thermal ALD of Ru on Ru(0001) using sequential pulses of Ru(acac)3, O3 and H2, doses: 10 Pa for 2 s then 100 Pa for 10 s then 100 Pa for 10 s, with 5 s purges, acac: acetylacetonate by a mean-field microkinetic model on RPBE//rev-vdW-DF2 (worse than guessing on published processes) (remark: this model missed its lab check; the model has no sink for the precursor's carbon, so any that stays limits growth; no growth of Ru; that may be false, as this functional puts deposition too far uphill) -> net Ru growth per cycle (200 °C) 0.00 atoms/nm², net Ru growth per cycle (300 °C) 0.00 atoms/nm²
thermal ALD of RuSi on Ru/Si-terminated CsCl-type RuSi(110) from Ru3(CO)12, then SiH4, then H2, doses: 10 Pa for 2 s then 100 Pa for 10 s then 100 Pa for 10 s, with 5 s purges by a mean-field microkinetic model on r2SCAN+rVV10//rev-vdW-DF2 (worse than guessing on published processes) (remark: this model missed its lab check; growth from the precursor alone may be false; the model has no sink for the precursor's carbon, so any that stays limits growth; unlimited, CVD-like growth from an endless supply of gas, off the film's composition, with solid C favoured) -> net Ru growth per cycle (200 °C) 110 atoms/nm², net Si growth per cycle (200 °C) 160 atoms/nm², net Ru growth per cycle (400 °C) 220000 atoms/nm², net Si growth per cycle (400 °C) 330000 atoms/nm²